| crystal | symmetry | case | measured | functional | remark | result |
|---|---|---|---|---|---|---|
| Sc2Cu2In (100) | P4/mbm | film 14.3 angstroms in thickness | - | r2SCAN+D3(BJ)+SOC | - | calculated band gap 0.00 eV |
| Ta9VMo6 | Cm | short dopant–dopant distance | - | DFT-r2SCAN | - | density of states within about 0.4 eV of the Fermi level 0.887 states/eV per atom; interaction energy of the pair (negative for attraction) -0.066 eV |
| PtNi3Si4 | P21/m | - | - | HISS | - | density of states within about 0.4 eV of the Fermi level 0.186 states/eV per atom |
| Cd2GeSe4 | I-42m | (101) surface, 10.5 Å film | - | HISS | - | calculated smallest direct gap 3.090 eV |
| TaB2 (100) | I41/amd | film 9.5 angstroms in thickness | - | DFT-r2SCAN | - | surface energy 2.50 J/m² |
| Rb2NiH4 | - | (100)-cut slab, ca. 9 Å thick, in the ordered crystal's own setting, outermost H sites occupied by F | - | HSE12 | - | calculated smallest direct gap 4.171 eV |
| Hf2MoN3 | P-6m2 | O_N defect (site 3 of 3), substituted fraction x = 1/24 | - | DFT-r2SCAN | - | lattice constant a 3.039 Å; lattice constant c 16.59 Å; mean distance from the doped site to its 6 nearest neighbours 2.272 Å; change in volume per atom -0.004 % |
| Nb4VW3 | Cmmm | - | - | DFT-HSE06 | - | density of states within about 0.4 eV of the Fermi level 0.808 states/eV per atom; highest zone-centre vibration of the computed cell 273.1 cm⁻¹; energy of mixing from V5W3 and Nb5W3 in the Cmmm structure 34.22 meV/atom |
| AlInGa6Te6S2 | Cm | - | - | rev-vdW-DF2 | - | mean electron effective mass 0.37 electron masses |
| alpha-PbO2-type SnO2 | Pbcn | Ca substituting for Sn, 1 in 8 | - | AM05 | doubtful: it includes the strain energy of another functional's geometry | substitution energy 1.89 eV |
| Sc6AgTe2 | P-62m | neutral Ag_Te defect, 27-atom cell, μ_i = μ_i(pure element) | - | DFT (LDA) | doubtful: it includes the strain energy of another functional's geometry | formation energy 2.86 eV |
| Nb3C2 | R-3c | - | - | DFT (LDA) | - | density of states within about 0.2 eV of the Fermi level 0.540 states/eV per atom |
| In3Al2P2N2As | Pm | - | - | PET-OMAD-S (machine-learned potential) | - | formation energy -0.22 eV per atom |
| wurtzite BeO | - | - | exciton binding energy 175 meV (wurtzite), refractive index 1.71 (average index) | HSE06+BSE | - | binding energy of the lowest direct exciton 0.862 eV; energy of the lowest bright exciton 8.671 eV; onset of strong absorption (10 per μm) 8.467 eV; reflectance at 589 nm 7.244 %; refractive index at 589 nm 1.736; refractive index at 193 nm 1.930 |
| Hf3P | Cmcm | (010) surface, 15.4 Å film | - | SOGGA | - | density of states within about 0.2 eV of the Fermi level 0.909 states/eV per atom |
| Zr4InGeN2 | P-6m2 | neutral N interstitial, 32-atom cell | - | HISS | - | density of states within about 0.4 eV of the Fermi level 0.330 states/eV per atom |